Calculated properties

| Compound | Space group | Method | Remark | Result |
|---|---|---|---|---|
| Ta$_6$Cr$_7$ | R$\bar{3}$m | r2SCAN | - | ΔH$_f$ 0.1 eV/atom |
| GeBr$_2$F$_{10}$ | P2$_1$/c | r2SCAN+rVV10 | - | elastic constant C$_{46}$ 0.4 GPa |
| ZrTi$_3$C$_2$Sb$_2$ | P3m1 | r2SCAN | metallic, and in good metals electrons carry most of the heat | bulk/shear modulus ratio 2.79; speed of sound (longitudinal) 5.66 km/s; transverse sound velocity 2.79 km/s; average elastic wave velocity v$_m$ 3.13 km/s; Debye temp. 373 K; minimum lattice contribution to the thermal conductivity 1.0 W m⁻¹ K⁻¹ |
| Y$_3$InTe$_6$ | Cmc2$_1$ | r2SCAN+rVV10 | - | Bader volume averaged over Y sites 16.9 Å^3; Bader volume averaged over In sites 24.2 Å^3; Bader volume averaged over Te sites 42.4 Å^3 |